Computed values

transition-state theory with Eckart tunneling on ωB97M-V//ωB97X-D3(BJ) gives TaBr5 + HCl → TaBr4Cl + HBr (gas-phase protonolysis) (remark: this method missed its lab check on rates) a log10 of the reaction efficiency k/k_coll at 100 °C in the high-pressure limit of -6.7, a log10 of the reaction efficiency k/k_coll at 200 °C in the high-pressure limit of -6.1, a log10 of the reaction efficiency k/k_coll at 300 °C in the high-pressure limit of -5.7 and a log10 of the reaction efficiency k/k_coll at 400 °C in the high-pressure limit of -5.4. transition-state theory with Eckart tunneling on ωB97M-V//ωB97X-D3(BJ) predicts that the gas-phase reaction MoOCl4 + C6H5OH → MoO(OC6H5)Cl3 + HCl (second reactant: a molecular model of a phenolic hydroxyl; surface modeled: an oxidised carbon mask, or a resist) (remark: not checked against measurements) has a log10 of the reaction efficiency k/k_coll at 100 °C in the high-pressure limit of -7.7, a log10 of the reaction efficiency k/k_coll at 200 °C in the high-pressure limit of -7.4, a log10 of the reaction efficiency k/k_coll at 300 °C in the high-pressure limit of -7.2 and a log10 of the reaction efficiency k/k_coll at 400 °C in the high-pressure limit of -7.0. transition-state theory on optB88-vdW//r2SCAN+rVV10 gives the reaction O-H* + Ta(NtBu)(NMe2)3 → O-Ta(NtBu)(NMe2)2* + HNMe2 (Ta(NtBu)(NMe2)3 = (tert-butylimido)tris(dimethylamido)tantalum) on SiOCH, modeled as methylated amorphous SiO2 with 2.8 Si-CH3 and 1.4 OH per nm² (surface cell area 1.45 nm², p = 10 Pa) (remark: r2SCAN+rVV10 missed its lab check on sticking probabilities; an upper limit; no saddle was found; one patch of a glass that a learned potential made; the slab may have a lower form) a log10 of the reaction probability per impingement at T = 250 °C of 0.0. transition-state theory with Eckart tunneling on ωB97M-V//ωB97X-D3(BJ) gives the gas-phase reaction HfCl4 + Si(OH)(CH3)(OSiH3)2 → Hf(OSi(CH3)(OSiH3)2)Cl3 + HCl (second reactant: a molecular model of a silanol beside a methyl; surface modeled: a low-k organosilicate) (remark: not checked against measurements; another of the model's groups binds in the highest saddle, which may lie too low; overstated, as the saddle lies below the reactants) a log10 of the reaction efficiency k/k_coll at 100 °C in the high-pressure limit of -3.1, a log10 of the reaction efficiency k/k_coll at 200 °C in the high-pressure limit of -4.0, a log10 of the reaction efficiency k/k_coll at 300 °C in the high-pressure limit of -4.5 and a log10 of the reaction efficiency k/k_coll at 400 °C in the high-pressure limit of -4.9. transition-state theory on rev-vdW-DF2//r2SCAN+rVV10 gives the reaction O-H* + Ru(EtCp)2 → O-Ru(EtCp)* + EtCpH (Ru(EtCp)2 = bis(ethylcyclopentadienyl)ruthenium) at a full inhibitor layer of 3-hexyne (bound by hexyne + H* → C6H11*; 2.5 per nm²), less one molecule per cell, on amorphous HfO2 surface with an OH density of 6.7 nm⁻² (surface cell area 1.19 nm², p = 10 Pa) (remark: not checked against measurements; from a constrained structure, not a true saddle; one patch of a glass that a learned potential made; with estimated vibrations) a log10 of the reaction probability per impingement at T = 250 °C of -21.3. transition-state theory with Eckart tunneling on ωB97M-V//ωB97X-D3(BJ) predicts that the gas-phase reaction MoOF4 + Si(OH)(CH3)(OSiH3)2 → Mo(OSi(CH3)(OSiH3)2)(OH)F4 (second reactant: a molecular model of a silanol beside a methyl; surface modeled: a low-k organosilicate) (remark: not checked against measurements) has a log10 of the reaction efficiency k/k_coll at 100 °C in the high-pressure limit of -18.4, a log10 of the reaction efficiency k/k_coll at 200 °C in the high-pressure limit of -16.1, a log10 of the reaction efficiency k/k_coll at 300 °C in the high-pressure limit of -14.6 and a log10 of the reaction efficiency k/k_coll at 400 °C in the high-pressure limit of -13.5. transition-state theory with Eckart tunneling on ωB97M-V//ωB97X-D3(BJ) gives the gas-phase ligand-exchange reaction TaCl5 + SiH(CH3)3 → TaHCl4 + SiCl(CH3)3 (remark: not checked against measurements) a log10 of the reaction efficiency k/k_coll at 100 °C in the high-pressure limit of -11.9, a log10 of the reaction efficiency k/k_coll at 200 °C in the high-pressure limit of -10.5, a log10 of the reaction efficiency k/k_coll at 300 °C in the high-pressure limit of -9.6 and a log10 of the reaction efficiency k/k_coll at 400 °C in the high-pressure limit of -9.0. transition-state theory on r2SCAN+rVV10 gives the reaction [C5H7O2]* + Mo(C6H6)2 → [C5H7O2]Mo(C6H6)* + C6H6 at a full inhibitor layer of acetylacetone (enol) (bound by Hacac + OH* → C5H7O2* + H2O; 3.6 per nm²), less one molecule per cell, on amorphous Al2O3 surface with an OH density of 7.2 nm⁻² (surface cell area 1.11 nm², p = 10 Pa) (remark: not checked against measurements; a lower path may exist; a structure isn't fully relaxed; an unconfirmed saddle; one patch of a glass that a learned potential made; the slab has a lower form; with estimated vibrations) a log10 of the reaction probability per impingement at T = 250 °C of -20.6. transition-state theory with Eckart tunneling on ωB97M-V//ωB97X-D3(BJ) gives the gas-phase reaction Si(CH3)2(N(CH3)2)2 + Si(O)(OSiH3)3 → Si(CH2)(CH3)(N(CH3)2)2 + Si(OH)(OSiH3)3 (second reactant: a molecular model of a non-bridging oxygen, which is an Si-O radical; surface modeled: silica) (remark: not checked against measurements; overstated, as the saddle lies below the reactants) a log10 of the reaction efficiency k/k_coll at 100 °C in the high-pressure limit of -5.6, a log10 of the reaction efficiency k/k_coll at 200 °C in the high-pressure limit of -6.2, a log10 of the reaction efficiency k/k_coll at 300 °C in the high-pressure limit of -6.5 and a log10 of the reaction efficiency k/k_coll at 400 °C in the high-pressure limit of -6.8. transition-state theory with Eckart tunneling on ωB97M-V//ωB97X-D3(BJ) gives the gas-phase reaction between MoO2I2 and CH3OH yielding the addition product MoO(CH3O)(OH)I2 (remark: not checked against measurements; may be far slower at low pressure) a log10 of the reaction efficiency k/k_coll at 100 °C in the high-pressure limit of -14.9, a log10 of the reaction efficiency k/k_coll at 200 °C in the high-pressure limit of -13.0, a log10 of the reaction efficiency k/k_coll at 300 °C in the high-pressure limit of -11.7 and a log10 of the reaction efficiency k/k_coll at 400 °C in the high-pressure limit of -10.8. transition-state theory with Eckart tunneling on ωB97M-V//ωB97X-D3(BJ) predicts that the gas-phase reaction Mo(cyclo[CH2CHCHCHCHCHCH])(CO)2 + B(OH)(OSiH3)2 → MoH(cyclo[CH2CHCHCHCHCHCH])(OB(OSiH3)2)(CO)2 (second reactant: a molecular model of boron's hydroxyl; surface modeled: silica) (remark: not checked against measurements) has a log10 of the reaction efficiency k/k_coll at 100 °C in the high-pressure limit of -7.4, a log10 of the reaction efficiency k/k_coll at 200 °C in the high-pressure limit of -7.3, a log10 of the reaction efficiency k/k_coll at 300 °C in the high-pressure limit of -7.3 and a log10 of the reaction efficiency k/k_coll at 400 °C in the high-pressure limit of -7.2. transition-state theory on r2SCAN+rVV10 predicts that the reaction Mo(CO)6 → Mo(CO)5* + CO* at a full inhibitor layer of benzotriazole (bound by benzotriazole → C6H5N3*; 2.0 per nm²), less one molecule per cell, on bare W(110) (1.48 nm² cell, gas at 10 Pa) (remark: not checked against measurements; an upper limit; with estimated vibrations) has a log10 of the reaction probability per impingement at T = 250 °C of 0.0. transition-state theory with Eckart tunneling on ωB97M-V//ωB97X-D3(BJ) gives the gas-phase reaction Si(CH3)2(N(CH3)2)2 + Si(NH2)(OSiH3)3 → Si(CH3)2(N(CH3)2)(NHSi(OSiH3)3) + HN(CH3)2 (second reactant: a molecular model of an amino group on oxide; surface modeled: silicon oxynitride) (remark: not checked against measurements) a log10 of the reaction efficiency k/k_coll at 100 °C in the high-pressure limit of -23.3, a log10 of the reaction efficiency k/k_coll at 200 °C in the high-pressure limit of -20.3, a log10 of the reaction efficiency k/k_coll at 300 °C in the high-pressure limit of -18.3 and a log10 of the reaction efficiency k/k_coll at 400 °C in the high-pressure limit of -16.8. transition-state theory with Eckart tunneling on ωB97M-V//ωB97X-D3(BJ) predicts that the gas-phase protolysis SiH3N(CH3)2 + HCl → SiH3Cl + HN(CH3)2 (remark: this method missed its lab check on rates; overstated, as the saddle lies below the reactants) has a log10 of the reaction efficiency k/k_coll at 100 °C in the high-pressure limit of -1.9, a log10 of the reaction efficiency k/k_coll at 200 °C in the high-pressure limit of -2.5, a log10 of the reaction efficiency k/k_coll at 300 °C in the high-pressure limit of -2.9 and a log10 of the reaction efficiency k/k_coll at 400 °C in the high-pressure limit of -3.2. transition-state theory on rev-vdW-DF2//r2SCAN+rVV10 predicts that the reaction Ru(chd)(CO)3 → C9H7O3Ru* + H* (by C-H scission; Ru(chd)(CO)3 = tricarbonyl(1,3-cyclohexadiene)ruthenium) on clean platinum (111) surface (surface cell area 1.07 nm², p = 10 Pa) (remark: this method missed its lab check on sticking probabilities; its electronic state is in doubt; with estimated vibrations) has a log10 of the reaction probability per impingement at T = 250 °C of 0.0. transition-state theory with Eckart tunneling on ωB97M-V//ωB97X-D3(BJ) gives the gas-phase oxidative addition WCp2 + NH3 → WH(NH2)Cp2 (remark: this method missed its lab check on rates; needs a change of spin, so may be far slower; may be far slower at low pressure; strong spin-orbit coupling is left out) a log10 of the per-collision reaction probability for the singlet pathway at 100 °C in the high-pressure limit of -10.8, a log10 of the per-collision reaction probability for the singlet pathway at 200 °C in the high-pressure limit of -9.6, a log10 of the per-collision reaction probability for the singlet pathway at 300 °C in the high-pressure limit of -8.8 and a log10 of the per-collision reaction probability for the singlet pathway at 400 °C in the high-pressure limit of -8.2. transition-state theory on r2SCAN+rVV10 predicts that the reaction O-H* + Hf(NMe2)4 → O-Hf(NMe2)3* + HNMe2 (Hf(NMe2)4 = tetrakis(dimethylamido)hafnium) at a full inhibitor layer of trimethoxy(propyl)silane (bound by Si(nPr)(OMe)3 + H* → SiC5H13O2* + CH4O; 1.8 per nm²), less one molecule per cell, on TiN(111) surface with a full O monolayer at bulk-continuation N sites, one in three O present as O-H (surface cell area 1.62 nm², p = 10 Pa) (remark: not checked against measurements; an upper limit; with estimated vibrations) has a log10 of the reaction probability per impingement at T = 250 °C of 0.0. transition-state theory with Eckart tunneling on ωB97M-V//ωB97X-D3(BJ) gives TiCl4 + N2H4 → Ti(NH2NH)Cl3 + HCl (gas-phase protonolysis) (remark: this method missed its lab check on rates) a log10 of the reaction efficiency k/k_coll at 100 °C in the high-pressure limit of -6.7, a log10 of the reaction efficiency k/k_coll at 200 °C in the high-pressure limit of -6.3, a log10 of the reaction efficiency k/k_coll at 300 °C in the high-pressure limit of -6.1 and a log10 of the reaction efficiency k/k_coll at 400 °C in the high-pressure limit of -5.9. transition-state theory with Eckart tunneling on ωB97M-V//ωB97X-D3(BJ) gives the formation of NbBr4 and HBr from NbBr5 and a free H atom via gas-phase abstraction (remark: not checked against measurements) a log10 of the reaction efficiency k/k_coll at 100 °C in the high-pressure limit of -2.7, a log10 of the reaction efficiency k/k_coll at 200 °C in the high-pressure limit of -2.4, a log10 of the reaction efficiency k/k_coll at 300 °C in the high-pressure limit of -2.2 and a log10 of the reaction efficiency k/k_coll at 400 °C in the high-pressure limit of -2.0. transition-state theory with Eckart tunneling on ωB97M-V//ωB97X-D3(BJ) predicts that the gas-phase protolysis SiF4 + HCOOH → SiF3OCHO + HF (remark: this method missed its lab check on rates) has a log10 of the reaction efficiency k/k_coll at 100 °C in the high-pressure limit of -11.6, a log10 of the reaction efficiency k/k_coll at 200 °C in the high-pressure limit of -10.2, a log10 of the reaction efficiency k/k_coll at 300 °C in the high-pressure limit of -9.3 and a log10 of the reaction efficiency k/k_coll at 400 °C in the high-pressure limit of -8.7. transition-state theory with Eckart tunneling on ωB97M-V//ωB97X-D3(BJ) gives the gas-phase protolysis Ru(EtCp)(dmpd) + HCl → Ru(dmpd)Cl + EtCpH (EtCpH: 1-ethylcyclopentadiene, dmpd: 2,4-dimethylpentadienyl) (remark: this method missed its lab check on rates) a log10 of the reaction efficiency k/k_coll at 100 °C in the high-pressure limit of -21.0, a log10 of the reaction efficiency k/k_coll at 200 °C in the high-pressure limit of -17.5, a log10 of the reaction efficiency k/k_coll at 300 °C in the high-pressure limit of -15.3 and a log10 of the reaction efficiency k/k_coll at 400 °C in the high-pressure limit of -13.6. transition-state theory with Eckart tunneling on ωB97M-V//ωB97X-D3(BJ) gives the gas-phase ligand-exchange reaction SiF4 + Zn(C2H5)2 → SiF3CH2CH3 + Zn(C2H5)F (remark: not checked against measurements) a log10 of the reaction efficiency k/k_coll at 100 °C in the high-pressure limit of -16.2, a log10 of the reaction efficiency k/k_coll at 200 °C in the high-pressure limit of -13.9, a log10 of the reaction efficiency k/k_coll at 300 °C in the high-pressure limit of -12.4 and a log10 of the reaction efficiency k/k_coll at 400 °C in the high-pressure limit of -11.4. transition-state theory on optB88-vdW//r2SCAN+rVV10 predicts that the reaction C5H7O2* + H2O → Hacac + OH* at a full inhibitor layer of acetylacetone (enol) (bound by Hacac → C5H7O2* + ½ H2; 2.7 per nm²) on clean copper (111) surface (surface cell area 1.48 nm², p = 10 Pa) (remark: r2SCAN+rVV10 missed its lab check on layers' densities and losses; an upper limit; from a constrained structure, not a true saddle; with estimated vibrations) has a log10 of the reaction probability per impingement at T = 250 °C of -5.0. transition-state theory with Eckart tunneling on ωB97M-V//ωB97X-D3(BJ) predicts that the gas-phase reaction between MoOF4 and BCl3 yielding the addition product Mo(BCl2O)ClF4 (remark: not checked against measurements; may be far slower at low pressure) has a log10 of the reaction efficiency k/k_coll at 100 °C in the high-pressure limit of -14.5, a log10 of the reaction efficiency k/k_coll at 200 °C in the high-pressure limit of -12.6, a log10 of the reaction efficiency k/k_coll at 300 °C in the high-pressure limit of -11.3 and a log10 of the reaction efficiency k/k_coll at 400 °C in the high-pressure limit of -10.4.